DFT results

According to r2SCAN, MnPtGa (F-43m) (on the lattice of MnPtSb) has a net magnetic moment of 1.5 μB/atom. Experiment gives unstrained MnPtGa (C1_b half-Heusler, F-43m) a saturation moment per atom of 1.06 μB.

According to GW (G0W0@PBE), Sn2CO2 (I-4m2) has a calculated band gap of 0.7 eV.

According to PBEsol, α-quartz SiO2 (P3221) (+2% uniaxial strain along [0001], other dimensions held) has a lowest optical phonon at the zone centre (negative if imaginary) of 113.1 cm⁻¹ and a mean electronic relative permittivity of 2.456. As measured, unstrained SiO2 (α-quartz, P3121) has an electronic permittivity of 2.4.

At the PBE+D3(BJ) level, WMoO4 (P-6m2) (+2% biaxial strain in the (0001) plane, other dimensions held) shows an energy relative to the unstrained cell of 18.06 meV/atom and a mean in-plane stress, positive in tension of 12.41 GPa.

According to r2SCAN, YGa4BN6 (P3m1) has a mean electron effective mass of 0.23 m_e.

At the LDA level, InGa2BSb4 (P3m1) shows a volume of 26 Å³/atom.

According to PBEsol, Ga2AlAs3 (Imm2) (+2% (001) biaxial strain, out-of-plane dimension fixed) has a lowest optical phonon at the zone centre (negative if imaginary) of 76.37 cm⁻¹.

According to PBE, ordered Hf0.5Zr0.5O2 (P-4m2) (+2% isotropic strain within the (001) plane) has a strain normal to the (001) plane of -0.725 %.

At the PBE level, FeIr2Ni (P4/mmm) (remark: not the ground state) shows a calculated band gap of 0.0 eV.

At the PBE level, antiperovskite Sc3InN (Pm-3m) (-1.5% biaxial strain in the (001) plane) shows a lowest optical phonon at the zone centre (negative if imaginary) of 151.3 cm⁻¹.

According to MACE-MPA-0 (machine-learned potential), CoAg (P-6m2) (-1% [11-20] uniaxial strain) has a volume of 15 Å³/atom.

According to SevenNet-0 (machine-learned potential), Ba8As4OH2 (I4/mmm) (-0.5% [001] uniaxial strain) has an energy relative to the unstrained cell of 0.140 meV/atom and a uniaxial stress, positive in tension of -0.273 GPa.